Crystal; Symmetry; System; Functional; Remark; Result
OSc₃Zr; Pm-3m; neutral Zr vacancy, 40-atom cell; DFT-LDA; -; density of states within about 0.4 eV of the Fermi level 1.200 states/eV per atom
Ni₃Pt₁₃; Amm2; -; HSE06 hybrid DFT; doubtful: the run may have ended in a false, metastable or unconverged electronic or spin state; "density of states within about 0.4 eV of the Fermi level 0.597 states/eV per atom; spin polarisation near the Fermi level -25.89 %; largest spin moment on one atom 1.375 μB"
A15 CoV₃; -; -; r²SCAN+rVV10+SOC; -; density of states within about 0.4 eV of the Fermi level 0.933 states/eV per atom
CGaNb₂; R-3m; neutral Nb vacancy, 28-atom cell; r2SCAN meta-GGA; -; density of states within about 0.4 eV of the Fermi level 0.399 states/eV per atom
C₇Mo₃W₄; P-6m2; Hf-for-W substitution (site 2 of 2), 8.33% Hf; r2SCAN meta-GGA; -; density of states within about 0.4 eV of the Fermi level 0.229 states/eV per atom
YbH2O2Cl; P21/m; -; r2SCAN meta-GGA; doubtful: the average over energy may be far from the value at the Fermi level itself, and can even change the other way; density of states within about 0.4 eV of the Fermi level 2.021 states/eV per atom
In₅LaRu; P4/mmm; neutral La-on-In antisite (11-fold site), 28-atom cell; r²SCAN+SOC; -; density of states within about 0.4 eV of the Fermi level 0.433 states/eV per atom
PdV₂; Fd-3m; -; r2SCAN meta-GGA; -; density of states within about 0.4 eV of the Fermi level 0.902 states/eV per atom
CaO₄Ti₂; Cmcm; Al-for-Ti substitution, 1 in 12; r2SCAN meta-GGA; -; density of states within about 0.4 eV of the Fermi level 0.383 states/eV per atom
B₄Ir₃Pu₂Rh₃; P6/mmm; Sc-for-Pu substitution (next to 6 B, 2 Pu and 12 Rh), 1 in 4; PBEsol+SOC; -; "density of states within about 0.4 eV of the Fermi level 0.868 states/eV per atom; net spin moment of the cell 13.44 μB; largest spin moment on one atom 4.465 μB; largest orbital moment on one atom, in size 3.240 μB"
rutile VO2; P42/mnm; -; BLYP; -; "density of states within about 0.4 eV of the Fermi level 0.529 states/eV per atom; spin polarisation near the Fermi level 90.58 %; largest spin moment on one atom 0.840 μB"
Cu3Au3In2; Pmmm; -; r2SCAN meta-GGA; -; density of states within about 0.4 eV of the Fermi level 0.288 states/eV per atom
AlIn₆Mg₅; Immm; neutral In vacancy (next to 1 Al, 4 In and 7 Mg), 36-atom cell; v2-sregTM; -; density of states within about 0.4 eV of the Fermi level 0.412 states/eV per atom
La₂Sc; R32; K-for-La substitution (next to 6 La and 6 Sc), 1 in 16; DFT (PBEsol); -; density of states within about 0.4 eV of the Fermi level 1.603 states/eV per atom
SrCa3Zn8; Cm; -; BEEF-vdW; -; density of states within about 0.4 eV of the Fermi level 0.554 states/eV per atom
Y2Cu3GaGe4; P-4m2; neutral Ge vacancy (site 2 of 3), 30-atom cell; rev-vdW-DF2; -; density of states within about 0.4 eV of the Fermi level 0.279 states/eV per atom
Al₂La₃O₇; I4/mmm; In-for-Al substitution, 1 in 8; BEEF-vdW; -; density of states within about 0.4 eV of the Fermi level 0.587 states/eV per atom
TaSi2; P3112; Be substituting for Si, 1 in 18; r²SCAN+SOC; -; density of states within about 0.4 eV of the Fermi level 0.259 states/eV per atom
Ge₄Ir₃Pt; Pm; Sb-for-Ge substitution (next to 4 Ir and 2 Pt), 1 in 16; HSE06 hybrid DFT; -; density of states within about 0.4 eV of the Fermi level 0.190 states/eV per atom
MoSi₈W₃; P4/mmm; neutral W vacancy (site 1 of 2), 48-atom cell; BEEF-vdW; -; density of states within about 0.4 eV of the Fermi level 0.170 states/eV per atom
Bi₂IrLiO₆; R3; Si-for-Bi substitution (site 2 of 2), 1 in 6; rMS-RPBEl; -; density of states within about 0.4 eV of the Fermi level 0.428 states/eV per atom
Al₃CuNiPt; P3m1; -; HSE06 hybrid DFT; -; density of states within about 0.4 eV of the Fermi level 0.213 states/eV per atom
Ba₂Pd₃Sb₄Y; C222; Li-for-Pd substitution (4-fold site), 1 in 9; DFT (PBEsol); -; density of states within about 0.4 eV of the Fermi level 0.322 states/eV per atom
InMgNiPd; F-43m; -; BLYP; -; "density of states within about 0.4 eV of the Fermi level 0.531 states/eV per atom; shear modulus (Hill average) 26.99 GPa; Young's modulus (Hill average) 74.27 GPa; elastic constant C11 113.2 GPa; elastic constant C12 93.23 GPa; elastic constant C44 51.18 GPa"